Simulation summary

* gas-phase reaction TaCl4I → TaCl4 + I: PBE0-D3(BJ) Ta-I distance to the leaving ligand in the reactant 2.639 Å, total Wiberg-Mayer bond order to the leaving ligand 1.15, relaxed force constant of the bond that breaks 153 N/m, Bader charge on the leaving ligand in the reactant -0.36 e, electronic dissociation energy to unrelaxed fragments 326 kJ/mol